a single Ti adatom at an A step (with a square microfacet) of Pt(111) was studied in transition-state theory on r²SCAN+rVV10 with PBEsol's prefactor (remark: this method missed its lab check on barriers; the slab's magnetism may be an artefact), where its rate per path of hopping on the terrace (25 °C) equals 1.4e+09 s⁻¹, its rate per path of hopping on the terrace (100 °C) equals 6.9e+09 s⁻¹, its rate per path of hopping on the terrace (250 °C) equals 4.3e+10 s⁻¹ and its rate per path of hopping on the terrace (400 °C) equals 1.2e+11 s⁻¹. Ti/Ag(111) (single adatom, B step, triangular microfacet) was studied in transition-state theory on RPBE with r²SCAN+rVV10's prefactor (remark: the same calculation in r2SCAN+rVV10 missed its lab check on barriers; the adatom is metastable, as it's lower once it enters or rearranges the surface; only a scale, as the barrier is under 3 kT), where its rate per path of hopping on the terrace (25 °C) equals 6.1e+11 s⁻¹, its rate per path of hopping on the terrace (100 °C) equals 7.4e+11 s⁻¹, its rate per path of hopping on the terrace (250 °C) equals 9.3e+11 s⁻¹ and its rate per path of hopping on the terrace (400 °C) equals 1.1e+12 s⁻¹. Within transition-state theory on r²SCAN+rVV10, a single Sn adatom at a close-packed step of Ir(100) (remark: this method missed its lab check on barriers) is found to have a rate per path of hopping on the terrace (25 °C) of 0.34 s⁻¹, a rate per path of hopping on the terrace (100 °C) of 130 s⁻¹, a rate per path of hopping on the terrace (250 °C) of 120000 s⁻¹ and a rate per path of hopping on the terrace (400 °C) of 5.2e+06 s⁻¹.